Computed values

the hafnium ruthenium selenide HfRuSe4 (P4/mmm) was studied in PBEsol, where its density of states within about 0.2 eV of the Fermi level equals 0.361 states/eV per atom.
Within PBE, alpha-gallium sesquioxide (R-3c) (+2.4% uniaxial strain along [0001], other dimensions held) is found to have a mean distance to the nearest neighbour of 1.967 Å, a shortest distance from Ga to its first shell of neighbours of 1.967 Å and a longest distance from Ga to its first shell of neighbours of 2.126 Å.
Within LDA, Mo2Cr2CN3 (P-3m1) (remark: doubtful: it includes the strain energy of another functional's geometry) is found to have a formation energy of -0.69 eV per atom.
the iron thallium telluride Fe3TlTe3 (P63/m) (+1% uniaxial strain along [0001]) was studied in PET-OMat-S (machine-learned potential), where its energy relative to the unstrained cell equals 0.329 meV/atom and its uniaxial stress, positive in tension equals 0.449 GPa.